Relaxed structures from a DFT study of an S vacancy near the interface of amorphous SiO2 on monolayer MoS2

They can include metastable forms and reference structures, such as a clean host or a free molecule. Learned potentials proposed many of the starting structures, and made any amorphous part.

A reaction's end (H9Mo16O86S31Si41, charge +1), relaxed in r2SCAN+rVV10:
183
Lattice="12.6898 0 0 0 10.9897 0 0 0 22.2049" pbc="T T T"
S 0.706 0.519 1.447
S 3.898 0.455 1.395
S 7.093 0.459 1.377
S 10.323 0.523 1.427
S 2.243 3.207 1.438
S 5.498 3.194 1.388
S 8.77 3.198 1.421
S 3.885 5.929 1.421
S 7.106 5.927 1.41
S 10.326 5.89 1.445
S 5.5 8.687 1.39
S 8.709 8.7 1.386
S 11.857 8.719 1.441
S 0.716 5.888 1.452
S 2.327 8.695 1.458
Mo 7.107 2.284 2.941
Mo 5.499 5.017 2.948
Mo 7.11 7.783 2.934
Mo 5.504 10.531 2.939
Mo 8.683 10.538 2.933
Mo 0.706 2.308 3.034
Mo 3.907 2.283 2.952
Mo 10.318 2.312 3.021
Mo 2.307 5.014 3.001
Mo 8.71 5.01 2.975
Mo 11.865 4.97 3.033
Mo 0.734 7.77 2.994
Mo 3.926 7.767 2.967
Mo 10.276 7.784 2.974
Mo 2.328 10.547 2.979
Mo 11.853 10.558 3.002
S 3.931 0.462 4.51
S 7.093 0.454 4.492
S 10.225 0.465 4.524
S 5.511 3.189 4.5
S 8.688 3.177 4.538
S 3.929 5.935 4.526
S 7.096 5.947 4.496
S 10.283 5.943 4.543
S 2.341 8.699 4.532
S 5.532 8.692 4.485
S 8.673 8.708 4.501
S 11.843 8.701 4.545
S 0.76 0.474 4.568
S 2.329 3.172 4.557
S 11.855 3.197 4.591
S 0.723 5.938 4.571
H 4.501 8.85 6.878
O 11.396 1.294 7.058
O 4.561 9.737 7.241
H 10.745 0.636 7.321
O 11.045 3.874 7.729
H 10.233 8.206 7.737
O 9.649 8.982 7.702
H 12.088 6.758 7.83
O 0.741 2.681 8.008
O 11.164 6.557 8.008
O 7.152 9.675 7.987
Si 11.802 2.484 8.072
Si 5.623 9.977 8.439
Si 8.398 8.939 8.727
Si 10.888 5.126 8.759
O 5.406 0.519 8.895
O 3.167 1.965 8.96
O 8.047 7.426 9.166
Si 1.613 2.173 9.293
O 9.366 5.167 9.285
O 5.539 3.031 9.514
Si 4.629 1.715 9.63
O 11.423 2.07 9.612
O 6.659 5.286 9.56
O 5.361 8.97 9.674
O 0.948 0.741 9.762
O 12.01 4.89 9.896
Si 8.079 5.984 9.857
O 8.709 9.732 10.099
O 4.106 5.065 10.32
Si 12.16 0.882 10.445
Si 5.573 4.402 10.36
O 11.196 10.574 10.396
O 1.361 3.248 10.502
O 1.646 5.847 10.521
Si 0.608 4.647 10.832
O 3.545 7.552 10.87
Si 4.499 8.814 11.016
Si 9.699 10.557 11.037
Si 3.123 6.04 11.135
O 9.144 1.098 11.152
O 4.466 1.494 11.228
O 3.533 10.089 11.242
O 8.172 5.944 11.477
O 12.444 1.261 12
O 5.891 4.235 11.951
O 10.612 5.831 12.076
Si 3.78 0.393 12.187
O 9.191 3.515 12.218
O 5.53 8.669 12.267
Si 8.646 2 12.403
O 0.21 4.782 12.415
Si 9.194 5.134 12.421
O 7.022 2.002 12.461
O 0.809 9.889 12.547
O 9.732 9.927 12.54
O 2.377 0.997 12.702
O 3.118 5.744 12.738
O 12.61 7.418 12.805
Si 0.857 0.49 12.902
Si 11.934 5.964 12.993
Si 6.09 3.147 13.123
O 4.763 10.895 13.388
Si 0.758 8.595 13.51
Si 5.816 9.664 13.518
O 7.322 10.215 13.535
O 9.118 1.179 13.744
O 4.696 2.622 13.78
O 2.274 8.049 13.771
Si 8.882 10.55 13.785
O 8.91 5.409 13.98
Si 2.796 6.545 14.105
O 0.454 0.705 14.446
O 6.91 3.74 14.407
O 11.438 5.875 14.54
O 5.612 8.85 14.892
O 0.098 9.105 14.918
O 1.61 5.849 14.992
O 4.168 6.615 14.982
Si 9.927 5.879 15.134
O 9.377 9.909 15.173
Si 4.094 2.686 15.287
O 2.858 3.692 15.308
O 9.295 7.292 15.613
Si 0.297 10.569 15.595
O 3.585 1.239 15.789
Si 4.869 7.785 15.84
Si 6.8 3.482 15.999
Si 1.823 4.655 16.071
O 5.231 3.236 16.318
Si 9.247 8.755 16.279
O 9.968 4.84 16.377
O 11.763 0.038 16.507
O 7.642 2.156 16.452
O 0.528 3.768 16.53
O 1.64 10.557 16.492
O 3.743 8.573 16.699
O 7.41 4.712 16.885
O 5.973 7.236 16.924
Si 2.689 0.679 17.009
O 7.876 9.014 17.141
O 10.508 8.751 17.276
O 2.447 5.271 17.445
Si 8.894 4.675 17.565
O 9.62 0.871 17.664
O 1.909 1.88 17.756
Si 11.194 0.64 17.882
Si 8.388 1.878 17.875
Si 0.623 2.87 17.902
Si 6.687 8.265 17.964
Si 3.885 9.302 18.138
O 3.654 10.902 18.056
O 11.983 2.014 18.229
O 9.021 3.295 18.385
O 9.213 5.877 18.604
O 0.024 8.261 18.626
O 5.469 9.155 18.586
Si 11.235 8.903 18.701
H 6.68 0.71 18.776
O 7.357 1.353 19.003
Si 2.106 5.059 19.032
O 11.351 10.488 19.046
O 0.957 3.895 19.113
O 2.759 8.655 19.098
O 7.462 7.653 19.279
H 3.909 3.878 19.626
Si 8.945 7.11 19.56
Si 1.338 8.01 19.57
O 1.543 6.415 19.684
O 10.201 8.097 19.727
O 3.434 4.675 19.872
O 0.878 8.679 20.962
O 8.784 6.453 21.149
H 7.934 6.32 21.649
H 1.53 8.769 21.67
H 9.538 6.304 21.8

A reaction's end (H9Mo16O86S31Si41, charge +1), relaxed in r2SCAN+rVV10:
183
Lattice="12.6898 0 0 0 10.9897 0 0 0 22.2049" pbc="T T T"
H 0.855 10.474 0.211
S 2.477 2.534 1.492
S 5.734 2.505 1.483
S 8.983 2.502 1.521
S 0.931 5.201 1.52
S 4.13 5.232 1.509
S 7.336 5.23 1.518
S 10.515 5.192 1.524
S 2.56 7.961 1.512
S 5.738 7.981 1.492
S 8.912 8.008 1.509
S 12.046 7.988 1.511
S 4.15 10.747 1.462
S 7.325 10.744 1.485
S 10.507 10.803 1.516
S 0.919 10.778 1.553
Mo 4.122 1.587 3.021
Mo 7.326 1.581 3.044
Mo 2.575 9.822 3.025
Mo 5.728 9.831 3.034
Mo 10.536 1.611 3.106
Mo 0.905 1.665 3.072
Mo 2.529 4.324 3.07
Mo 5.727 4.321 3.055
Mo 8.932 4.311 3.08
Mo 12.07 4.305 3.101
Mo 0.953 7.076 3.063
Mo 4.147 7.067 3.055
Mo 7.327 7.08 3.053
Mo 10.484 7.072 3.065
Mo 8.903 9.84 3.059
Mo 12.04 9.831 3.066
S 2.531 2.481 4.614
S 5.717 2.482 4.595
S 8.915 2.472 4.638
S 12.078 2.527 4.649
S 4.14 5.238 4.615
S 7.318 5.241 4.613
S 10.502 5.248 4.641
S 0.94 5.252 4.642
S 2.558 8.006 4.604
S 5.735 8 4.6
S 8.898 8.002 4.62
S 12.062 7.999 4.622
S 7.304 10.746 4.603
S 0.977 10.78 4.574
S 4.137 10.758 4.574
S 10.469 10.765 4.633
O 11.007 1.432 7.168
H 4.68 8.587 7.216
O 4.586 9.53 7.38
H 11.894 6.911 7.526
H 10.689 0.618 7.574
O 10.902 4.034 7.679
H 10.146 8.401 7.703
O 9.617 9.217 7.736
O 10.983 6.721 7.772
O 0.546 2.785 7.914
O 7.146 9.973 8.036
Si 11.605 2.632 8.076
Si 5.597 10.171 8.478
O 5.177 0.732 8.625
Si 10.767 5.343 8.64
O 3.024 2.232 8.841
Si 8.358 9.163 8.756
O 7.93 7.642 9.101
Si 1.475 2.416 9.211
O 9.261 5.393 9.206
O 5.442 3.197 9.424
Si 4.485 1.906 9.485
O 6.548 5.482 9.472
O 11.324 2.334 9.659
O 11.942 5.237 9.742
O 0.858 1.006 9.79
Si 7.965 6.191 9.787
O 5.489 9.427 9.902
O 3.982 5.188 10.249
O 8.705 9.874 10.16
O 1.248 3.565 10.348
Si 5.471 4.573 10.268
O 1.598 6.162 10.427
O 11.14 10.835 10.443
Si 12.081 1.16 10.495
Si 0.528 4.976 10.697
O 3.684 7.712 10.665
Si 3.09 6.275 11.034
O 4.341 1.593 11.065
Si 4.48 9.024 11.085
Si 9.644 10.772 11.084
O 9.046 1.3 11.157
O 3.388 10.193 11.326
O 8.06 6.146 11.402
O 5.811 4.434 11.852
O 12.377 1.579 12.032
O 10.507 6.06 11.991
Si 3.684 0.578 12.136
O 9.085 3.743 12.197
O 0.134 5.093 12.28
O 6.918 2.216 12.43
Si 8.543 2.224 12.394
Si 9.091 5.369 12.367
O 5.391 8.82 12.413
O 0.666 10.181 12.529
O 9.688 10.174 12.595
O 2.31 1.234 12.672
O 3.074 6.065 12.651
O 12.466 7.71 12.762
Si 0.782 0.77 12.912
Si 11.831 6.229 12.903
Si 5.998 3.387 13.062
O 4.725 0.184 13.321
Si 0.632 8.873 13.475
O 7.254 10.416 13.539
Si 5.729 9.917 13.567
O 9.008 1.426 13.748
O 4.589 2.889 13.703
O 2.158 8.333 13.683
Si 8.802 10.793 13.822
O 8.815 5.702 13.915
Si 2.721 6.847 14.025
O 6.813 4.014 14.326
O 11.36 6.076 14.45
O 0.402 0.98 14.46
O 1.531 6.126 14.889
O 4.075 6.944 14.925
O 0.016 9.377 14.907
O 5.48 9.217 14.992
Si 9.857 6.133 15.068
Si 3.997 2.966 15.216
O 2.757 3.968 15.236
O 9.296 10.188 15.22
O 9.3 7.571 15.551
Si 0.226 10.834 15.601
O 3.498 1.519 15.728
Si 6.701 3.796 15.928
Si 4.754 8.07 15.864
Si 1.733 4.949 15.989
O 5.128 3.547 16.234
O 9.865 5.08 16.295
Si 9.202 8.993 16.299
O 7.532 2.478 16.409
O 11.707 0.315 16.523
O 0.448 4.064 16.476
O 1.578 10.819 16.483
O 3.6 8.799 16.741
O 7.304 5.042 16.782
O 5.856 7.495 16.926
Si 2.621 0.964 16.966
O 7.818 9.209 17.143
O 10.479 9.022 17.282
O 2.355 5.602 17.35
Si 8.781 5.031 17.494
O 9.551 1.267 17.571
O 1.839 2.174 17.7
Si 8.294 2.23 17.828
Si 11.097 0.965 17.86
Si 0.559 3.172 17.853
O 3.604 0.213 18.007
Si 6.609 8.496 17.98
Si 3.807 9.6 18.134
O 11.926 2.319 18.212
O 8.866 3.665 18.357
O 9.107 6.295 18.424
O 5.391 9.439 18.555
H 6.699 0.932 18.748
O 12.596 8.702 18.846
Si 11.061 9.232 18.769
Si 2.038 5.399 18.941
O 7.292 1.658 18.961
O 0.915 4.213 19.049
O 2.662 9.034 19.131
O 11.149 10.84 19.056
O 7.327 7.895 19.305
H 3.967 4.37 19.395
O 1.461 6.744 19.617
Si 8.822 7.324 19.638
Si 1.277 8.346 19.631
O 10.013 8.438 19.741
O 3.391 5.048 19.757
O 8.822 6.575 21.071
H 8.152 5.901 21.218
O 1.043 8.882 21.168
H 1.661 8.469 21.791

A reaction's end (H9Mo16O86S31Si41, charge +1), relaxed in r2SCAN+rVV10:
183
Lattice="12.6898 0 0 0 10.9897 0 0 0 22.2049" pbc="T T T"
S 4.063 0.004 1.523
S 7.244 0.002 1.517
S 10.448 0.051 1.546
S 8.894 2.747 1.55
S 5.659 2.752 1.528
S 7.261 5.472 1.55
S 5.657 8.233 1.529
S 8.845 8.25 1.523
S 12 8.269 1.546
S 0.87 0.058 1.556
S 2.424 2.759 1.555
S 0.874 5.464 1.561
S 4.051 5.482 1.555
S 10.451 5.455 1.551
S 2.49 8.243 1.568
H 12.006 2.753 2.142
Mo 4.061 1.835 3.078
Mo 7.259 1.831 3.078
Mo 0.868 1.858 3.133
Mo 10.452 1.852 3.129
Mo 2.455 4.568 3.122
Mo 5.658 4.569 3.096
Mo 8.868 4.56 3.108
Mo 12.003 4.556 3.128
Mo 0.888 7.329 3.098
Mo 4.077 7.322 3.101
Mo 7.259 7.327 3.076
Mo 10.422 7.327 3.085
Mo 2.478 10.098 3.096
Mo 5.657 10.077 3.08
Mo 8.837 10.083 3.074
Mo 12.003 10.113 3.111
S 4.075 0.014 4.638
S 7.246 0.001 4.635
S 5.661 2.733 4.641
S 7.257 5.494 4.643
S 5.678 8.242 4.635
S 8.832 8.248 4.635
S 0.906 0.033 4.679
S 10.392 0.016 4.653
S 2.477 2.726 4.674
S 8.846 2.722 4.669
S 12.004 2.765 4.695
S 0.868 5.503 4.68
S 4.072 5.488 4.659
S 10.438 5.503 4.666
S 2.483 8.255 4.652
S 11.995 8.256 4.652
O 11.098 1.411 7.141
H 4.563 8.537 7.268
O 4.556 9.492 7.374
H 10.737 0.617 7.551
O 10.957 4.012 7.675
H 11.997 6.932 7.718
H 10.178 8.335 7.697
O 9.628 9.137 7.698
O 11.071 6.701 7.843
O 0.607 2.77 7.917
O 7.148 9.873 7.982
Si 11.667 2.612 8.068
Si 5.61 10.1 8.453
O 5.228 0.668 8.608
Si 10.82 5.3 8.665
Si 8.369 9.092 8.72
O 3.073 2.17 8.836
O 7.956 7.575 9.099
Si 1.525 2.356 9.21
O 9.305 5.341 9.204
O 5.497 3.121 9.425
Si 4.534 1.835 9.477
O 6.591 5.409 9.475
O 11.367 2.281 9.64
O 0.891 0.938 9.75
O 11.985 5.151 9.77
Si 8.002 6.128 9.79
O 5.514 9.346 9.873
O 8.715 9.835 10.105
O 4.024 5.102 10.242
Si 5.517 4.496 10.271
O 1.296 3.479 10.372
O 1.636 6.076 10.437
O 11.164 10.77 10.39
Si 12.114 1.088 10.461
O 3.723 7.625 10.646
Si 0.572 4.888 10.723
Si 3.134 6.189 11.03
Si 9.668 10.71 11.038
O 9.083 1.24 11.122
O 4.384 1.506 11.052
Si 4.515 8.941 11.063
O 3.422 10.109 11.303
O 8.1 6.084 11.404
O 5.853 4.36 11.856
O 12.411 1.482 12.002
O 10.545 5.972 11.995
Si 3.719 0.492 12.118
O 9.113 3.668 12.177
O 0.172 5.003 12.302
O 6.953 2.133 12.408
Si 8.577 2.147 12.37
Si 9.124 5.29 12.366
O 5.43 8.736 12.387
O 0.709 10.085 12.501
O 9.709 10.096 12.542
O 2.342 1.148 12.642
O 3.125 5.976 12.644
O 12.503 7.618 12.744
Si 0.816 0.675 12.884
Si 11.864 6.143 12.914
Si 6.038 3.298 13.057
O 4.754 0.093 13.304
Si 0.672 8.781 13.454
Si 5.76 9.829 13.549
O 7.285 10.331 13.516
O 9.045 1.34 13.716
O 4.631 2.789 13.687
O 2.196 8.238 13.669
Si 8.835 10.706 13.784
O 8.848 5.603 13.916
Si 2.761 6.754 14.019
O 6.854 3.91 14.326
O 0.436 0.885 14.43
O 11.385 6.01 14.459
O 1.573 6.025 14.876
O 4.116 6.851 14.915
O 0.044 9.284 14.877
O 5.506 9.128 14.972
Si 9.878 6.051 15.075
Si 4.029 2.859 15.198
O 2.775 3.843 15.191
O 9.339 10.094 15.174
O 9.295 7.482 15.543
Si 0.261 10.738 15.571
O 3.547 1.408 15.714
Si 6.731 3.689 15.929
Si 4.791 7.981 15.853
Si 1.771 4.832 15.962
O 5.152 3.454 16.219
O 9.894 5.005 16.307
Si 9.222 8.918 16.271
O 7.552 2.363 16.404
O 0.474 3.963 16.449
O 1.618 10.711 16.444
O 11.742 0.223 16.489
O 3.636 8.697 16.735
O 7.335 4.928 16.793
Si 2.654 0.855 16.942
O 5.905 7.413 16.907
O 7.839 9.158 17.109
O 10.499 8.934 17.247
O 2.422 5.454 17.32
Si 8.813 4.92 17.508
O 9.582 1.14 17.554
O 1.861 2.066 17.658
Si 11.135 0.854 17.837
Si 8.329 2.107 17.816
Si 0.585 3.066 17.823
O 3.622 0.108 17.998
Si 6.649 8.426 17.957
Si 3.834 9.496 18.133
O 11.948 2.219 18.183
O 8.911 3.538 18.342
O 9.129 6.158 18.475
O 5.423 9.351 18.543
H 6.731 0.817 18.74
O 12.639 8.545 18.743
Si 11.12 9.118 18.723
Si 2.086 5.271 18.91
O 7.332 1.536 18.954
O 0.952 4.096 19.022
O 11.218 10.722 19.021
O 2.702 8.92 19.136
O 7.382 7.832 19.274
H 4.002 4.227 19.373
O 1.51 6.621 19.557
Si 8.863 7.247 19.638
Si 1.298 8.22 19.59
O 3.432 4.908 19.738
O 10.077 8.333 19.708
O 8.826 6.573 21.11
O 0.959 8.753 21.084
H 8.108 5.957 21.284
H 1.708 8.795 21.687

A reaction's end (H9Mo16O86S31Si41, charge +1), relaxed in r2SCAN+rVV10:
183
Lattice="12.6898 0 0 0 10.9897 0 0 0 22.2049" pbc="T T T"
H 2.418 3.008 0.242
S 4.041 0.086 1.472
S 7.231 0.098 1.477
S 0.81 0.16 1.515
S 10.429 0.154 1.517
S 8.898 2.842 1.525
S 5.66 2.855 1.478
S 10.438 5.524 1.532
S 0.829 5.559 1.529
S 4.041 5.601 1.509
S 7.245 5.564 1.519
S 5.643 8.33 1.485
S 8.83 8.337 1.488
S 2.454 8.35 1.531
S 11.964 8.357 1.518
S 2.383 2.868 1.593
Mo 4.076 1.917 3.021
Mo 7.239 1.928 3.041
Mo 7.238 7.422 3.039
Mo 5.635 10.172 3.032
Mo 8.81 10.172 3.041
Mo 0.77 1.945 3.107
Mo 10.43 1.94 3.118
Mo 11.98 4.631 3.117
Mo 2.441 4.715 3.078
Mo 5.633 4.669 3.058
Mo 8.844 4.651 3.084
Mo 0.855 7.429 3.068
Mo 4.057 7.43 3.056
Mo 10.397 7.416 3.062
Mo 2.449 10.207 3.055
Mo 11.972 10.198 3.08
S 0.87 0.129 4.645
S 4.056 0.113 4.589
S 7.218 0.095 4.593
S 10.357 0.101 4.627
S 2.451 2.827 4.584
S 5.639 2.828 4.6
S 8.816 2.814 4.646
S 4.053 5.603 4.623
S 7.229 5.59 4.609
S 10.414 5.59 4.647
S 5.656 8.344 4.59
S 8.804 8.34 4.605
S 11.967 8.348 4.626
S 2.46 8.362 4.609
S 11.962 2.852 4.674
S 0.847 5.605 4.653
O 11.156 1.377 7.122
H 4.524 8.631 7.136
O 4.548 9.576 7.305
H 10.744 0.602 7.52
O 10.967 3.978 7.685
H 10.188 8.317 7.71
O 9.634 9.117 7.708
H 12.01 6.899 7.79
O 0.63 2.749 7.941
O 11.082 6.666 7.895
O 7.142 9.826 7.972
Si 11.689 2.579 8.067
Si 5.605 10.074 8.435
O 5.272 0.642 8.686
Si 10.819 5.252 8.69
Si 8.368 9.061 8.719
O 3.084 2.116 8.876
O 7.982 7.541 9.106
Si 1.533 2.309 9.235
O 9.299 5.289 9.219
O 5.49 3.116 9.443
Si 4.551 1.815 9.52
O 6.586 5.396 9.5
O 11.368 2.23 9.632
O 0.889 0.886 9.752
O 11.967 5.075 9.809
Si 8.008 6.097 9.803
O 5.46 9.226 9.797
O 8.688 9.82 10.104
Si 5.513 4.486 10.297
O 4.025 5.104 10.267
O 1.295 3.418 10.411
O 11.153 10.724 10.385
Si 12.109 1.037 10.455
O 1.612 6.014 10.463
O 3.632 7.619 10.707
Si 0.558 4.821 10.758
Si 4.492 8.915 11.039
Si 9.658 10.679 11.035
O 9.083 1.213 11.127
O 4.41 1.521 11.104
Si 3.103 6.157 11.063
O 3.446 10.125 11.268
O 8.107 6.056 11.418
O 5.842 4.335 11.883
O 12.402 1.425 12.001
O 10.549 5.951 12.018
Si 3.727 0.48 12.132
O 9.123 3.638 12.183
O 0.161 4.945 12.338
O 5.44 8.728 12.343
O 6.958 2.112 12.424
Si 8.582 2.12 12.378
Si 9.13 5.26 12.377
O 0.727 10.04 12.512
O 9.705 10.061 12.538
O 2.339 1.122 12.641
O 3.099 5.924 12.675
O 12.524 7.569 12.771
Si 0.819 0.634 12.882
Si 11.867 6.103 12.94
Si 6.033 3.267 13.077
O 4.736 0.047 13.328
Si 0.683 8.742 13.474
Si 5.765 9.793 13.53
O 7.281 10.319 13.495
O 9.054 1.308 13.72
O 4.631 2.746 13.717
O 2.205 8.202 13.705
Si 8.833 10.675 13.777
O 8.846 5.56 13.929
Si 2.759 6.712 14.049
O 0.447 0.851 14.43
O 6.846 3.877 14.351
O 11.38 5.978 14.484
O 1.575 5.996 14.924
O 4.122 6.801 14.934
O 5.547 9.055 14.939
O 0.043 9.255 14.889
Si 9.869 6.01 15.091
Si 4.031 2.814 15.228
O 2.796 3.824 15.237
O 9.322 10.05 15.167
O 9.275 7.438 15.559
Si 0.242 10.716 15.576
O 3.516 1.37 15.737
Si 4.809 7.944 15.845
Si 6.737 3.637 15.95
Si 1.777 4.799 16.003
O 5.163 3.377 16.255
O 9.885 4.963 16.321
Si 9.214 8.881 16.271
O 7.58 2.319 16.412
O 11.698 0.214 16.457
O 0.477 3.927 16.475
O 1.572 10.697 16.492
O 3.659 8.7 16.702
O 7.327 4.878 16.822
O 5.906 7.38 16.918
Si 2.631 0.825 16.976
O 7.839 9.13 17.119
O 10.504 8.9 17.231
O 2.415 5.414 17.375
Si 8.81 4.875 17.527
O 9.563 1.068 17.625
O 1.861 2.045 17.706
Si 11.13 0.803 17.841
Si 8.325 2.066 17.843
Si 0.569 3.029 17.848
O 3.6 0.07 18.024
Si 6.651 8.396 17.966
Si 3.836 9.458 18.124
O 11.936 2.172 18.188
O 8.919 3.494 18.361
O 9.123 6.115 18.49
O 5.422 9.321 18.546
O 12.646 8.448 18.705
Si 11.14 9.057 18.704
H 6.713 0.789 18.76
O 7.292 1.528 18.966
Si 2.062 5.216 18.958
O 11.275 10.658 19.006
O 0.905 4.062 19.056
O 2.709 8.835 19.104
H 4.021 4.22 19.331
O 7.385 7.803 19.282
O 1.518 6.566 19.632
Si 8.867 7.216 19.644
Si 1.298 8.167 19.582
O 10.088 8.293 19.694
O 3.389 4.779 19.791
O 0.936 8.772 21.041
O 8.836 6.559 21.122
H 8.105 5.968 21.322
H 1.66 8.805 21.675

A reaction's end (H9Mo16O86S31Si41, charge +1), relaxed in r2SCAN+rVV10:
183
Lattice="12.6898 0 0 0 10.9897 0 0 0 22.2049" pbc="T T T"
S 4.05 0.035 1.516
S 7.231 0.034 1.51
S 0.858 0.089 1.55
S 10.436 0.083 1.539
S 2.411 2.79 1.548
S 5.646 2.783 1.522
S 8.882 2.778 1.544
S 4.038 5.512 1.549
S 7.249 5.502 1.544
S 10.439 5.485 1.546
S 5.644 8.264 1.521
S 8.833 8.28 1.516
S 11.988 8.3 1.54
S 0.861 5.494 1.555
S 2.477 8.274 1.561
H 11.994 2.784 2.136
Mo 0.855 1.888 3.127
Mo 4.048 1.866 3.071
Mo 7.246 1.862 3.072
Mo 10.44 1.883 3.123
Mo 2.443 4.598 3.115
Mo 5.645 4.6 3.09
Mo 8.856 4.591 3.103
Mo 11.991 4.587 3.124
Mo 0.875 7.36 3.092
Mo 4.064 7.353 3.094
Mo 7.247 7.358 3.069
Mo 10.409 7.358 3.079
Mo 2.465 10.128 3.089
Mo 5.644 10.108 3.072
Mo 8.824 10.114 3.067
Mo 11.99 10.143 3.104
S 4.062 0.045 4.63
S 7.233 0.031 4.628
S 10.378 0.046 4.646
S 5.648 2.764 4.634
S 7.244 5.526 4.636
S 2.471 8.286 4.645
S 5.665 8.273 4.627
S 8.818 8.28 4.628
S 11.982 8.287 4.646
S 0.893 0.063 4.672
S 2.464 2.756 4.668
S 8.834 2.753 4.663
S 11.992 2.795 4.69
S 0.856 5.534 4.674
S 4.059 5.519 4.652
S 10.425 5.534 4.661
O 11.121 1.399 7.134
H 4.551 8.563 7.232
O 4.553 9.515 7.359
H 10.746 0.61 7.541
O 10.967 3.999 7.676
H 10.186 8.326 7.697
O 9.637 9.129 7.697
H 12.007 6.926 7.758
O 0.621 2.76 7.924
O 11.08 6.687 7.86
O 7.15 9.85 7.973
Si 11.68 2.599 8.067
Si 5.615 10.088 8.448
O 5.252 0.658 8.633
Si 10.825 5.282 8.673
Si 8.376 9.079 8.715
O 3.082 2.147 8.848
O 7.977 7.56 9.099
Si 1.534 2.338 9.217
O 9.308 5.317 9.208
O 5.499 3.121 9.426
Si 4.547 1.827 9.489
O 6.595 5.405 9.481
O 11.373 2.263 9.637
O 0.894 0.919 9.75
O 11.985 5.124 9.781
Si 8.012 6.114 9.793
O 5.51 9.306 9.852
O 8.71 9.832 10.099
O 4.03 5.105 10.245
Si 5.521 4.493 10.276
O 1.302 3.458 10.383
O 1.634 6.054 10.442
O 11.165 10.754 10.387
Si 12.118 1.07 10.459
Si 0.574 4.865 10.733
O 3.696 7.625 10.659
Si 3.13 6.18 11.037
Si 9.669 10.699 11.035
O 9.088 1.231 11.122
O 4.402 1.512 11.068
Si 4.513 8.932 11.055
O 3.437 10.116 11.287
O 8.11 6.072 11.407
O 5.853 4.35 11.861
O 12.412 1.463 12.001
O 10.553 5.964 12.002
Si 3.728 0.489 12.12
O 9.123 3.656 12.179
O 0.176 4.983 12.313
O 6.96 2.127 12.411
Si 8.584 2.137 12.371
Si 9.133 5.278 12.37
O 5.433 8.73 12.376
O 0.72 10.07 12.503
O 9.709 10.082 12.537
O 2.346 1.141 12.636
O 3.124 5.961 12.649
O 12.517 7.602 12.753
Si 0.823 0.661 12.882
Si 11.873 6.129 12.923
Si 6.041 3.288 13.061
O 4.752 0.077 13.311
Si 0.682 8.769 13.46
Si 5.764 9.816 13.544
O 7.286 10.325 13.507
O 9.053 1.326 13.715
O 4.635 2.775 13.694
O 2.206 8.227 13.678
Si 8.838 10.693 13.779
O 8.854 5.587 13.92
Si 2.766 6.741 14.025
O 6.856 3.9 14.332
O 0.45 0.874 14.429
O 11.389 5.998 14.467
O 1.577 6.016 14.884
O 4.122 6.835 14.92
O 0.051 9.276 14.88
O 5.523 9.105 14.963
Si 9.882 6.036 15.08
Si 4.036 2.845 15.206
O 2.795 3.847 15.209
O 9.337 10.077 15.169
O 9.294 7.466 15.548
Si 0.259 10.732 15.573
O 3.534 1.397 15.714
Si 6.741 3.669 15.933
Si 4.8 7.968 15.851
Si 1.777 4.826 15.973
O 5.166 3.418 16.23
O 9.897 4.991 16.312
Si 9.225 8.905 16.27
O 7.576 2.349 16.401
O 11.726 0.224 16.471
O 0.483 3.95 16.451
O 1.602 10.71 16.467
O 3.646 8.698 16.724
O 7.338 4.91 16.8
O 5.909 7.402 16.91
Si 2.65 0.849 16.953
O 7.844 9.147 17.111
O 10.506 8.923 17.24
O 2.414 5.456 17.334
Si 8.816 4.905 17.514
O 9.581 1.113 17.588
O 1.871 2.064 17.676
Si 11.141 0.837 17.837
Si 8.333 2.094 17.824
Si 0.587 3.057 17.829
O 3.624 0.099 18.001
Si 6.653 8.416 17.959
Si 3.84 9.486 18.128
O 11.953 2.203 18.18
O 8.918 3.524 18.349
O 9.13 6.144 18.48
O 5.428 9.342 18.542
H 6.719 0.815 18.737
O 12.646 8.505 18.73
Si 11.134 9.096 18.715
Si 2.085 5.258 18.924
O 7.316 1.538 18.952
O 0.941 4.092 19.028
O 11.251 10.699 19.013
O 2.709 8.9 19.126
O 7.387 7.824 19.276
H 3.988 4.184 19.374
O 1.526 6.607 19.59
Si 8.868 7.238 19.639
Si 1.305 8.206 19.588
O 3.43 4.874 19.742
O 10.085 8.321 19.702
O 8.831 6.571 21.114
O 0.956 8.769 21.07
H 8.104 5.969 21.295
H 1.705 8.842 21.67
